compound & system & theory & remark & thermodynamic threshold energy at 0 K [eV] \\
\hline
gas-phase dissociative ionization e⁻ + Ru(allyl)Br(CO) → Ru(allyl)(CO) + Br⁺ + 2 e⁻ & - & PBE0-D3(BJ)//ωB97X-D3(BJ) & not checked against measurements & 15.22 \\
gas-phase dissociative electron attachment e⁻ + Zr(CH2tBu)Cl3 → ZrCl3 + CH2tBu⁻ & - & r2SCAN-D4//ωB97X-D3(BJ) & not checked against measurements & 2.76 \\
dissociative electron attachment to gas-phase B2(OH)4 yielding HOB(OH)B(O)OH⁻ + H & parent molecule: tetrahydroxydiboron & PBE0-D3(BJ)//ωB97X-D3(BJ) & not checked against measurements & 1.59 \\
gas-phase dissociative ionization e⁻ + SnH2(OMe2) → SnH(OMe2) + H⁺ + 2 e⁻ & - & ωB97M-V//ωB97X-D3(BJ) & not checked against measurements & 16.22 \\
gas-phase ion-pair dissociation e⁻ + CHClBrI → CHBrI⁺ + Cl⁻ + e⁻ & - & ωB97M-V//ωB97X-D3(BJ) & not checked against measurements & 7.52 \\
gas-phase dissociative electron attachment e⁻ + SiMe3(NH2) → SiMe2(NH2) + CH3⁻ & - & PBE0-D3(BJ)//ωB97X-D3(BJ) & not checked against measurements & 3.81 \\
gas-phase dissociative ionization e⁻ + MoO2Cl(NEtMe) → MoO2Cl⁺ + NEtMe + 2 e⁻ & - & ωB97M-V//ωB97X-D3(BJ) & not checked against measurements & 12.97 \\
Cl⁺ fragment ion production via e⁻ + CoCl2(NH2) → CoCl(NH2) + Cl⁺ + 2e⁻ in the gas phase & - & B2GP-PLYP-D3(BJ)//ωB97X-D3(BJ) & not checked against measurements; an electronic state is unsure & 14.74 \\
MnCl2 + O⁻ channel of DEA to gaseous MnOCl2 & - & ωB97M-V//ωB97X-D3(BJ) & not checked against measurements & 0.67 \\
the gas-phase dissociative ionization e⁻ + SiH3O → Si(O)H2 + H⁺ + 2 e⁻ & parent molecule: siloxy radical & ωB97M-V//ωB97X-D3(BJ) & not checked against measurements & 14.73 \\
the gas-phase dissociative electron attachment e⁻ + IrH2Cl → IrHCl + H⁻ & - & ωB97M-V//ωB97X-D3(BJ) & not checked against measurements & 2.27 \\
the gas-phase ion-pair formation e⁻ + ReO2(NMe2) → ReO(NMe2)⁺ + O⁻ + e⁻ & - & ωB97M-V//ωB97X-D3(BJ) & not checked against measurements & 13.12 \\
gas-phase ion-pair formation e⁻ + HfEtCl → HfCl⁺ + C2H5⁻ + e⁻ & - & B2GP-PLYP-D3(BJ)//ωB97X-D3(BJ) & not checked against measurements; the spin-orbit correction may lower a closed shell slightly too much & 10.26 \\
gas-phase dissociative ionization e⁻ + ZnCl(dmae) → ZnCl + dmae⁺ (rearranged) + 2 e⁻ & dmae: 2-dimethylaminoethoxo & PBE0-D3(BJ)//ωB97X-D3(BJ) & not checked against measurements & 9.02 \\
electron-impact fragmentation of Ga(SiCl3)Cl2 gas into the anion GaCl2⁻ and the cation SiCl3⁺ & - & B2GP-PLYP-D3(BJ)//ωB97X-D3(BJ) & not checked against measurements & 7.69 \\
gas-phase dissociative electron attachment e⁻ + InMe2(dmp) → InMe(dmp) + CH3⁻ & dmp: 3-dimethylaminopropyl & r2SCAN-D4//ωB97X-D3(BJ) & not checked against measurements & 2.64 \\
gas-phase dissociative electron attachment e⁻ + MeCH=NH → HCNH⁻ + CH3 & parent molecule: ethanimine & ωB97M-V//ωB97X-D3(BJ) & not checked against measurements & 3.42 \\
the gas-phase ion-pair formation e⁻ + GeH(NH2)2 → Ge(NH2)2⁺ + H⁻ + e⁻ & - & PBE0-D3(BJ)//ωB97X-D3(BJ) & not checked against measurements & 9.16 \\
gas-phase ion-pair dissociation e⁻ + P(O)H2 → P(O)H⁺ + H⁻ + e⁻ & - & r2SCAN-D4//ωB97X-D3(BJ) & not checked against measurements & 11.76 \\
OsOF + F⁻ channel of DEA to gaseous OsOF2 & - & B2GP-PLYP-D3(BJ)//ωB97X-D3(BJ) & not checked against measurements & 1.42 \\
gas-phase ion-pair dissociation e⁻ + MoO(OH) → Mo(OH)⁺ + O⁻ + e⁻ & - & B2GP-PLYP-D3(BJ)//ωB97X-D3(BJ) & not checked against measurements & 12.93 \\
gas-phase ion-pair formation e⁻ + MnMe(CO)4 → MnMe(CO)3⁻ + CO⁺ + e⁻ & - & PBE0-D3(BJ)//ωB97X-D3(BJ) & not checked against measurements; the double hybrid and the other functionals disagree & 13.64 \\
gas-phase ion-pair formation e⁻ + GeH2(OMe) → GeH(OMe)⁺ + H⁻ + e⁻ & - & B2GP-PLYP-D3(BJ)//ωB97X-D3(BJ) & not checked against measurements & 9.88 \\
gas-phase ion-pair dissociation e⁻ + GaCl2Br → GaClBr⁺ + Cl⁻ + e⁻ & - & r2SCAN-D4//ωB97X-D3(BJ) & not checked against measurements & 8.56 \\